DFT results

Compound; Symmetry; Case; Method; Result
SrCoCuZn intermetallic; R3m; -; MACE-MPA-0 (machine-learned potential); "arithmetic mean of the Voigt and Reuss shear moduli 28.77 GPa; polycrystalline Young's modulus (Hill) 72.44 GPa; C11 132.7 GPa; C12 48.05 GPa; C13 10.90 GPa; C33 76.17 GPa"
W₄Ru₂CoCu intermetallic; Amm2; under uniaxial strain of +2% in the [001] direction; r2SCAN meta-GGA; V/N 14 Å^3/atom